{"formula": "Nb₇Ge", "sg": "I4/mmm", "case": "+3% uniaxial strain parallel to [110]", "xc": "PET-OMat-S (machine-learned potential)", "E_strained − E_unstrained [meV atom⁻¹]": 4.329, "σ_uniaxial (tensile > 0) [GPa]": 2.555}
{"formula": "α-Bi₂SeO₅", "sg": "Aem2", "case": "+3% (010) biaxial strain", "xc": "PET-OMat-S+D3(BJ) (machine-learned potential)", "E_strained − E_unstrained [meV atom⁻¹]": 8.118, "⟨σ_∥⟩ (tension positive) [GPa]": 2.553}
{"formula": "FeCoNi₆", "sg": "Cmcm", "case": "+0.5% (010) biaxial strain", "xc": "MACE-MPA-0 (machine-learned potential)", "E_strained − E_unstrained [meV atom⁻¹]": 0.486, "⟨σ_∥⟩ (tension positive) [GPa]": 1.388}
{"formula": "TiCo₅", "sg": "F-43m", "case": "+2.25% (001) biaxial strain", "xc": "EAM (force field)", "E_strained − E_unstrained [meV atom⁻¹]": 7.634, "⟨σ_∥⟩ (tension positive) [GPa]": 4.210}